With DFT-HSE06, we obtain for Se incorporated on the O sublattice (SeO) in rhombohedral yttrium oxide fluoride (No. 166) (remark: a further charge may be stable) a highest stable charge of 6 e.
Calculations on Pd incorporated on the Y sublattice (PdY) in YAG (yttrium aluminium garnet) with DFT-HSE06 (remark: a charge may not be stable; the carriers may be the host's own; a further charge may be stable) yield a highest stable charge of 2 e.